N$_{16}$ScZr$_{11}$ [Pm] was studied in DFT-r2SCAN, where its calculated density equals 6.44 g cm⁻³, its decomposition energy ΔE$_d$ (compound minus competing phases) equals 122 meV/atom, its cohesive energy of the solid equals 6.81 eV atom⁻¹ and its density of states at the Fermi level equals 0.23 per eV per atom.

Within DFT-r2SCAN, HgRh2S4 [P-3m1] is found to have a calculated density of 6.08 g cm⁻³, a decomposition energy ΔE$_d$ (compound minus competing phases) of 101 meV/atom and a cohesive energy of the solid of 3.75 eV atom⁻¹.